DFT results

compound  symmetry  system  method  electron affinity [eV]
alpha-O₂Te(1 0 1) surface  P4₁2₁2, tetragonal  top layer Te, then O, from the bulk band edges  DFT (r2SCAN)  3.1
orthorhombic O₄PRb₃(1 0 0) surface  Pnma, orthorhombic  top layer O, then 2 Rb, from the bulk band edges  hybrid DFT (HSE06)  0.5
tetragonal Ba₄ORbSb₃(1 0 1) surface  I4/mcm, tetragonal  top layer half a layer of RbBa₂, then Sb, from the bulk band edges  hybrid DFT (HSE06)  1.3
orthorhombic CaNi₂O₅(0 1 1) surface  Pmmn, orthorhombic  top layer O, then Ni (out of NiO), O and NiO, from the bulk band edges  DFT (r2SCAN)  5.2
RbNiBr3  P63/mmc  (11-20) surface, ending in Br over RbNiBr, from the bulk band edges  hybrid DFT (HSE06)  3.6
rhombohedral AlCrF₆(101̄4) surface  R3̄, rhombohedral  top layer 2 F, then AlCrF₂, from the bulk band edges  r2SCAN+U  5.9
monoclinic Ca₃Ge₂P₄(1 0 1̄) surface  P2₁/c, monoclinic  top layer Ge, then GeP, from the bulk band edges  hybrid DFT (HSE06)  3.0
black dioptase (CuO₃Si)  -  (112̄0)-oriented surface, top layer 2 O, then Si, from the bulk band edges  DFT (r2SCAN)  6.4